Computed values

With r2SCAN+rVV10, we obtain for H2 adsorbed on a full inhibitor layer of octylphosphonic acid (bound by OctPO3H2 → PC8H18O3* + ½ H2; 5.4 per nm²) on bare W(110) (1.48 nm² cell) a shortest hydrogen–tungsten distance, from the molecule to the surface of 1.85 Å, a maximum H-H bond elongation in the molecule upon adsorption of 16 % and a net QTAIM (Bader) charge of the adsorbed species of -0.11 e.